Computed values

[optB88-vdW//r²SCAN+rVV10] bare W(110), reaction WOCl4 → WOCl3* + Cl* at a full inhibitor layer of aniline (bound by aniline → C6H6N* + ½ H2; 2.7 per nm²), less one molecule per cell,, 1.48 nm² cell (remark: not checked against measurements): reaction energy (from the separated reactants to the adsorbed products) = -4.56 eV
[optB88-vdW//r²SCAN+rVV10] bare Ru(0001), HfCl4 adsorbed on a full inhibitor layer of 1-octanethiol (bound by OctSH → C8H17S* + ½ H2; 5.7 per nm²), less one molecule per cell,, 1.57 nm² cell (remark: not checked against measurements; it binds more strongly between the inhibitors; the reference layer relaxed to a lower form): molecular adsorption energy (negative if bound) = -0.48 eV
[transition-state theory on optB88-vdW//r²SCAN+rVV10] amorphous MoO3 with 4.1 OH per nm² (a model of molybdenum's native oxide), carrying the product of O-H* + Mo(NtBu)2(NMe2)2 → O-Mo(NtBu)2(NMe2)* + HNMe2, reaction Mo(NtBu)2(NMe2)* + H2 → MoH(NtBu)2* + HNMe2, surface cell area 1.46 nm², p = 10 Pa (remark: not checked against measurements; from a constrained structure, not a true saddle; one patch of a glass that a learned potential made; with estimated vibrations): Arrhenius activation energy of the reaction from the adsorbed state (250 °C) = 1.09 eV, log10 of the rate constant of the reaction from the adsorbed state in s⁻¹ (250 °C) = 1.5, log10 of the reaction probability per collision (250 °C) = -11.0
[transition-state theory on optB88-vdW//r²SCAN+rVV10 (no better than guessing on published processes)] W(110), with half a layer of O in threefold hollows (2×1) versus methylated amorphous SiO2 (a model of SiOCH), with 2.8 Si-CH3 and 1.4 OH per nm², initial uptake of bis(ethylcyclopentadienyl)ruthenium with no inhibitor, precursor at 10 Pa (remark: r2SCAN+rVV10 missed its lab check on sticking probabilities; first steps on ideal surfaces, not a film's selectivity; one patch of a glass that a learned potential made; the limits are for a further step that takes 1 s or no time; the slab may have a lower form; this approach missed its lab check on selectivity; uptake on O-covered W may be too high; uptake on SiOCH may be too high): lower limit of log10 of the uptake rate on O-covered W over that on SiOCH (150 °C) = 14.3, lower limit of log10 of the uptake rate on O-covered W over that on SiOCH (350 °C) = 11.1, upper limit of log10 of the uptake rate on O-covered W over that on SiOCH (150 °C) = 17.9, upper limit of log10 of the uptake rate on O-covered W over that on SiOCH (350 °C) = 12.1
[transition-state theory on optB88-vdW//r²SCAN+rVV10] α-cristobalite SiO2(101) surface with a single-silanol density of 4.9 nm⁻², reaction O-H* + RuCp2 → O-Ru(C5H5)* + CpH (RuCp2 = bis(cyclopentadienyl)ruthenium), surface cell area 1.63 nm², p = 10 Pa (remark: r2SCAN+rVV10 missed its lab check on sticking probabilities): Arrhenius activation energy of the reaction from the adsorbed state (250 °C) = 1.60 eV, log10 of the rate constant of the reaction from the adsorbed state in s⁻¹ (250 °C) = -3.0, log10 of the reverse rate constant in s⁻¹ (250 °C) = 7.8, log10 of the forward rate per site in s⁻¹, ignoring the reverse reaction (250 °C) = -7.6
[transition-state theory on r²SCAN+rVV10] OH-terminated wurtzite ZnO(0001) with a bridging hydroxyl density of 5.6 nm⁻², reaction [C4H9S]* + Ru(EtCp)2 → EtCp* + [C4H9S]Ru(EtCp) (Ru(EtCp)2 = bis(ethylcyclopentadienyl)ruthenium) at a full inhibitor layer of butanethiol (bound by BuSH + OH* → C4H9S* + H2O; 5.5 per nm²), less one molecule per cell,, surface cell area 1.44 nm², p = 10 Pa (remark: not checked against measurements; from a constrained structure, not a true saddle; the polar slab has an unscreened field; with estimated vibrations): log10 of the prefactor of the reaction from the adsorbed state in s⁻¹ (250 °C) = 12.9, log10 of the rate constant of the reaction from the adsorbed state in s⁻¹ (250 °C) = -38.2
[r²SCAN+rVV10] a-TiO2 at 4.1 OH nm⁻² with surface-bound O-MoH(C5H5)2* from the Cp2MoH2 + O-H* step with H2 elimination, H2 adsorbed, 1.46 nm² supercell (remark: one patch of a glass that a learned potential made): shortest distance from the molecule's H to the surface's O = 2.63 Å, net Bader charge of the adsorbed molecule = 0.00 e
[transition-state theory on optB88-vdW//r²SCAN+rVV10] amorphous HfO2 with 6.7×10¹⁴ OH/cm², reaction O-H* + MoO2Cl2 → O-MoO2Cl* + HCl at a full inhibitor layer of bis(dimethylamino)dimethylsilane (bound by SiMe2(NMe2)2 + H* → SiC4H12N* + C2H7N; 1.7 per nm²), surface cell area 1.19 nm², p = 10 Pa (remark: not checked against measurements; a structure isn't fully relaxed; from a constrained structure, not a true saddle; one patch of a glass that a learned potential made; with estimated vibrations): log10 of the net rate per site in s⁻¹, ignoring competing reactions (250 °C) = 4.2, log10 of the net rate per site in s⁻¹, ignoring competing reactions (400 °C) = 4.1, log10 of the net rate per site in s⁻¹, ignoring competing reactions (550 °C) = 4.0
[transition-state theory on optB88-vdW//r²SCAN+rVV10] TiN(111) with θ(O) = 1 at the next N sites and θ(H) = 1/3 on top of the O, reaction O-H* + Ru(tmm)(CO)3 → O-Ru(CO)3(tmm·H)* (Ru(tmm)(CO)3 = tricarbonyl(trimethylenemethane)ruthenium) at a full inhibitor layer of 3-hexyne (bound by hexyne + H* → C6H11*; 3.1 per nm²), less one molecule per cell,, surface cell area 1.62 nm², p = 10 Pa (remark: not checked against measurements; from a constrained structure, not a true saddle; with estimated vibrations): log10 of the rate constant of the reaction from the adsorbed state in s⁻¹ (250 °C) = -16.8
[rev-vdW-DF2//r²SCAN+rVV10] bare cubic TaN(100), distorted, reaction hexyne → C6H9* + H* (by C-H scission, with the H going to the surface's N; hexyne = 3-hexyne), 1.54 nm² cell (remark: r2SCAN+rVV10 missed its lab check on barriers; a structure isn't fully relaxed; its electronic state is in doubt; the ideal slab's distortion is peculiar to this cell): activation barrier (from the adsorbed state) = 1.43 eV, transition-state energy (relative to the separated reactants) = -0.63 eV
[r²SCAN+rVV10] bare Cu(111) surface, TiI4 adsorbed on a full inhibitor layer of butanethiol (bound by BuSH → C4H9S* + ½ H2; 6.1 per nm²), 1.48 nm² supercell (remark: not checked against measurements): molecular adsorption energy (negative if bound) = -0.62 eV
[transition-state theory on optB88-vdW//r²SCAN+rVV10] bare C54-TiSi2(001), reaction Ru(EtCp)(dmpd) → Ru(EtCp)* + dmpd* (Ru(EtCp)(dmpd) = (2,4-dimethylpentadienyl)(ethylcyclopentadienyl)ruthenium), 1.57 nm² cell, gas at 10 Pa (remark: r2SCAN+rVV10 missed its lab check on sticking probabilities; a higher saddle may lie on the way; the saddle may be that of another motion; the slab has a lower form): log10 of the reverse rate constant in s⁻¹ (250 °C) = 2.8, log10 of the reaction probability per collision (250 °C) = 0.0
[transition-state theory on rev-vdW-DF2//r²SCAN+rVV10] amorphous Si3N4 with 4.3 F and 4.3 NH per nm², reaction N-H* + RuCp2 → N-Ru(C5H5)* + CpH (RuCp2 = bis(cyclopentadienyl)ruthenium), 1.16 nm² cell, gas at 10 Pa (remark: not checked against measurements; its edge-sharing tetrahedra may be unusually reactive; one patch of a glass that a learned potential made; the slab has a lower form): Arrhenius activation energy of desorption of the gaseous product (250 °C) = 1.60 eV, log10 of the rate constant of desorption of the gaseous product in s⁻¹ (250 °C) = 3.7
[r²SCAN+rVV10] wurtzite CoO(0001) with 5.7 bridging OH per nm² (a model of cobalt's native oxide), reaction O-H* + HfCl4 → O-HfCl3* + HCl at a full inhibitor layer of 3-hexyne (bound by hexyne + H* → C6H11*; 2.8 per nm²), less one molecule per cell,, 1.40 nm² cell (remark: not checked against measurements): reaction energy (from the separated reactants to the separated products) = -1.70 eV
[optB88-vdW//r²SCAN+rVV10] Si0.5Ge0.5(100) with OH on the Si end and H on the Ge end of each dimer, placed on alternate sides of the row, reaction Ge-H* + Ru(EtCp)2 → Ge-Ru(EtCp)* + EtCpH (Ru(EtCp)2 = bis(ethylcyclopentadienyl)ruthenium) at a full inhibitor layer of (dimethylamino)trimethylsilane (bound by SiMe3(NMe2) + H* → SiC3H9* + C2H7N; 3.3 per nm²), less one molecule per cell,, 1.22 nm² supercell (remark: not checked against measurements; one random arrangement of the alloy): reaction energy (from the separated reactants to the adsorbed products) = 0.82 eV
[transition-state theory on rev-vdW-DF2//r²SCAN+rVV10] (2×1)-reconstructed Si(100) with each dimer capped by one NH2 and one H (NH2 groups all on the same side of the row), reaction N-H* + MoOCl4 → N-MoOCl3* + HCl, surface cell area 1.18 nm², p = 10 Pa (remark: this method missed its lab check on sticking probabilities; the adsorbed by-product has given its proton to another atom; the path was followed in a higher electronic state): log10 of the reverse rate constant in s⁻¹ (250 °C) = 5.3
[transition-state theory on optB88-vdW//r²SCAN+rVV10] bare Pt(111), tricarbonyl(trimethylenemethane)ruthenium adsorbed on a full inhibitor layer of 3-hexyne (bound by hexyne → C6H9* + ½ H2; 3.0 per nm²), 1.67 nm² cell, gas at 10 Pa (remark: not checked against measurements; with estimated vibrations): log10 of the equilibrium fractional coverage by the intact molecule, ignoring reactions (250 °C) = -7.0
[HSE06-D3(BJ)//r²SCAN+rVV10] amorphous WO3 surface bearing 4.1 OH groups per square nanometer, a model of the native oxide on W metal, reaction Mo(cht)(CO)3 → Mo(cht)(CO)2* + CO (Mo(cht)(CO)3 = tricarbonyl(cycloheptatriene)molybdenum), 1.46 nm² supercell (remark: not checked against measurements; one patch of a glass that a learned potential made): reaction energy (from the separated reactants to the separated products) = 0.52 eV, reaction energy (from the separated reactants to the separated products, with the surface annealed) = 0.28 eV